Simulation summary

Crystal, Case, Theory, Shortest H···O hydrogen-bond distance (surface O-H donor) [Å], Largest Pt-O bond length change upon adsorption [Å]
"Pt(acac)2 adsorbed on hydroxylated α-Al2O3(0001), with 15.3 bridging OH per nm²", "coverage 0.73 per nm², intact", r²SCAN+rVV10, 2.21, 0.013